DFT results

Formula, Space group, Case, Method, Remark, Result
amorphous SiO2 on amorphous InGaZnO4 (model 2), -, "O atom (bonded to 1 H at 0.96 Å, 1 Ga at 2.05 Å and 1 In at 2.07 Å; bonded to the added H; 0.9 Å into the amorphous InGaZnO4 from the interface) at interstitial H (charge +1; 0.6 Å into the amorphous InGaZnO4 from the interface) in a stack", PBEsol ΔSCF on HSE06 geometries, atoms' shifts narrowly missed their lab check; one small model of the interface; atoms move off their sites, core-level O 1s binding-energy shift (relative to the same atom without the defect) 1.57 eV; initial-state part of the O 1s shift (relative to the same atom without the defect) 1.02 eV; final-state (screening) part of the O 1s shift (relative to the same atom without the defect) 0.55 eV
ReCoB, "Pnma, no. 62", -, TASK, not checked against measurements; the lattice has imaginary phonons at 295 K in one or more functionals, Fermi surface area summed over both spins 22.8 Å⁻²; mean Fermi velocity 2.53 ×10⁵ m/s; density of states at the Fermi level 0.600 states/(eV atom)
AlN, -, "hydrogen-lithium pair (H_i–Li_Al), charge -1, C3v symmetry, local vibrational mode: the 2nd highest of 2, mostly of atoms other than the defect's H and Li, in a phonon gap", RPBE at r2SCAN's lattice, "its lab check passed, but had no case like this", harmonic wavenumber 596 cm-1
ferroelectric Pca2_1 Hf0.5Zr0.5O2(001) film sandwiched between Ti(0001) electrodes under short-circuit conditions, -, "8 cation planes thick, ordered alloy, hcp Ti strained to fit the film, abrupt single-domain model, polarization counted from cubic fluorite, polarized from bottom to top, with one O moved from the film's outermost layer into the electrode at the top interface, one per 79 Å², neutral cell, planes counted from the interface that the polarization points away from", r2SCAN+rVV10, not checked against measurements; the film became distorted at an interface, mean cation Bader charge in cation plane 1 2.18 e; mean cation Bader charge in cation plane 2 2.67 e; mean cation Bader charge in cation plane 3 2.67 e; mean cation Bader charge in cation plane 4 2.67 e; mean cation Bader charge in cation plane 5 2.67 e; mean cation Bader charge in cation plane 6 2.63 e
zinc-blende GaP, F-43m, "Ga on P's site, net spin 3 μB at charge +1 and 2 μB at charge 0", HISS, the spin is unsure, mass-weighted displacement ΔQ between the charge states (+1/0) 2.33 amu^½ Å; largest displacement of an atom between the charge states (+1/0) 0.11 Å
MgZnO2, "Pmc21, no. 26", "fluorine-on-oxygen substitution, ordered alloy, 2a site coordinated by 2 Mg and 2 Zn at an average distance of 1.98 Å", HSE06, -, "distance from the F atom to its nearest neighbour, Mg (charge +1) 2.01 Å; displacement of the F atom from the lattice site (charge +1) 0.11 Å"
clean amorphous Al2O3, -, "surface Al atom (bonded to 5 O; 2.4 Å below the adsorbate-free surface's top heavy atom) beside intact adsorbed PH3, coverage 0.90 × 10¹⁴ cm⁻²", HSE06 ΔSCF on r2SCAN+rVV10 geometries, "its lab check passed, but had no case like this; one small patch, and a learned potential made the glass", core-level Al 2p3/2 binding-energy shift (relative to the substrate's own line) 0.26 eV
OH-terminated monoclinic ZrO2(-111) (4.5 bridging OH nm⁻²), -, "band of the rock of CH3 bonded to Si (the higher in wavenumber of 2 such; 3 modes per cell) at the reacting site after the step O-H* + SiMe3(NMe2) → O-SiMe3* + HNMe2, 1.3 nm² surface cell", PBEsol, such values missed their lab check in r2SCAN+rVV10; the product may have lower forms, harmonic wavenumber (intensity-weighted mean) 827 cm-1
alpha-Ga2O3, -, "magnesium-on-gallium substitution, q = +1, defect density 1×10²⁰ cm⁻³, without phonon-carrier scattering, orientational average", r2SCAN + T-matrix and Boltzmann transport, this method missed its lab check on dopants that give free carriers; the defect's scattering is probably a little low, lattice thermal conductivity at 300 K (free paths limited by boundaries to 20 nm) 5.33 W/(m K); lattice thermal conductivity at 300 K (free paths limited by boundaries to 100 nm) 8.01 W/(m K); lattice thermal conductivity at 300 K (free paths limited by boundaries to 1000 nm) 11.7 W/(m K)
2H-WSe2 (P63/mmc) with O on 2.08% of the Se sites (6.7×10²⁰ cm⁻³), -, "bulk layered crystal, periodic array of neutral dopants, at the undoped r2SCAN+rVV10 lattice, no spin-orbit coupling", LAK on r2SCAN+rVV10 geometries, not checked against measurements, number of free carriers per dopant in the host's bands 0.00
AlH2(N(CH3)3) surface species on Al-terminated NiAl(100), -, -, r2SCAN+rVV10//rev-vdW-DF2, the same calculation in rev-vdW-DF2 missed its lab check, "formation energy (against Al(s), CH4(g), NH3(g) and H2(g)) 0.48 eV"
amorphous InGaO_x (In/Ga = 1/1), -, "O atom (bonded to 1 In and 2 Ga; 2.64 Å from the defect) at an O vacancy with one H 2.6 Å away (charge -1; as H on metal; the missing O was bonded to 2 In and 1 Ga; the metals nearest to the vacant site are Ga at 1.6 Å, In at 1.9 Å, In at 2.0 Å, Ga at 3.6 Å and In at 3.7 Å)", r2SCAN, "not checked against measurements; a learned potential made the glass; metals trap two of the electrons, and in HSE06 such forms are almost never as stable as charge +1; without the cell's charged background, about 0.2 eV higher per unit of positive charge; with the core hole its sign may differ", initial-state O 1s binding-energy shift (relative to its element's mean in the defect-free film) -0.29 eV; initial-state O 1s binding-energy shift (relative to the same atom without the defect) -0.18 eV
HfZrO4, "Pc, no. 7", "vacancy-gallium pair (V_O–Ga_Hf), polar orthorhombic phase, Hf and Zr in alternate (001) planes, charge +2, spin 1/2, on the O site with 2 Hf and 1 Zr at a mean 2.11 Å, about C1 symmetry, nucleus: O with 2 Hf at 2.01 to 2.21 Å and 1 Zr at 2.15 Å, 2.7 Å from the atom with the most spin", HSE06, -, principal ¹⁷O hyperfine value (smallest in size) 0.67 MHz; principal ¹⁷O hyperfine value (middle in size) 0.77 MHz; principal ¹⁷O hyperfine value (largest in size) -19.3 MHz; core-polarization part of the isotropic ¹⁷O hyperfine coupling 5.45 MHz
a shorted capacitor of polar (Pca21) Hf0.5Zr0.5O2 (001) between Mo(110) electrodes, -, "8 cation planes thick, ordered alloy, bcc Mo strained to fit the film, abrupt single-domain model, polarization counted from cubic fluorite, with Pt in place of the metal of the electrode's first plane at its top interface, polarized toward the top interface", r2SCAN+rVV10, not checked against measurements; an electrode reconstructed, out-of-plane zero-field polarization of the structure in the film's middle (counted from cubic fluorite) 67.1 μC/cm²; electric displacement field in the film's middle 70.7 μC/cm²; out-of-plane strain in the film's middle (relative to the bulk at the same in-plane lattice) -0.7 %
Ge DB backed by three Ge atoms near the Ge(110)/GeO2 interface, -, "0.9 Å into the Ge from interface 1, total charge 0, reaction: Ge• + H2 → Ge-H + H", r2SCAN, "one path at one site in one model; the released atom ends up bonded, not free; may include a change elsewhere in the stack; only H's modes are counted; not checked against measurements", zero-point correction to the forward barrier (with hydrogen) -0.088 eV; zero-point correction to the forward barrier (with deuterium) -0.062 eV; zero-point correction to the reverse barrier (with hydrogen) -0.123 eV; zero-point correction to the reverse barrier (with deuterium) -0.087 eV; zero-point correction to the reaction energy (with hydrogen) 0.035 eV; zero-point correction to the reaction energy (with deuterium) 0.025 eV
HfSiO4, I41/amd, "N on O's site next to Y on Hf's site, charge 0, spin 1, about Cs symmetry, nucleus: Si with 3 O at 1.58 to 1.60 Å and 1 N at 1.77 Å, 1.77 Å from the atom with the most spin", r2SCAN on HSE06 geometries, the isotropic part lacks core polarization, isotropic ²⁹Si hyperfine coupling a 27.6 MHz; axial ²⁹Si hyperfine coupling b (A∥ = a + 2b) -0.12 MHz